DFT results

- IrV11 in Immm, 193Ir Mössbauer effect: r2SCAN meta-GGA isomer shift against Ir metal (Ir) 2.15 mm/s
- IrPaLi2O6 in R-3, 193Ir Mössbauer effect: r2SCAN meta-GGA isomer shift against Ir metal (Ir) -0.10 mm/s
- CuIrLaSi2 in I-4m2, 193Ir Mössbauer effect: r2SCAN meta-GGA isomer shift against Ir metal (Ir) 0.41 mm/s
- Ir4SrB4 in P42/n, 193Ir Mössbauer effect: r2SCAN meta-GGA isomer shift against Ir metal (Ir) 0.06 mm/s
- IrFr5O6 in C2/m, 193Ir Mössbauer effect: r2SCAN meta-GGA isomer shift against Ir metal (Ir) 1.30 mm/s
- GaIrRhNb in I-4m2, 193Ir Mössbauer effect: r2SCAN meta-GGA isomer shift against Ir metal (Ir) 0.28 mm/s
- Ir2MnNb in P4/mmm, 193Ir Mössbauer effect: r2SCAN meta-GGA isomer shift against Ir metal (Ir) 0.94 mm/s
- IrSbTe in P21/c, 193Ir Mössbauer effect: r2SCAN meta-GGA isomer shift against Ir metal (Ir) -0.49 mm/s
- Sr2ScIrO6 in C2/m, 193Ir Mössbauer spectrum: r2SCAN meta-GGA isomer shift against Ir metal (Ir) -0.02 mm/s
- Sn6IrY2 in Cmmm, 193Ir Mössbauer effect: r2SCAN meta-GGA isomer shift against Ir metal (Ir) -0.32 mm/s
- IrRhFe6 in P4/mmm, 193Ir Mössbauer effect: r2SCAN meta-GGA isomer shift against Ir metal (Ir) 0.61 mm/s
- Pt3IrBa8 in R-3m, 193Ir Mössbauer effect: r²SCAN+rVV10 isomer shift against Ir metal (Ir) 3.06 mm/s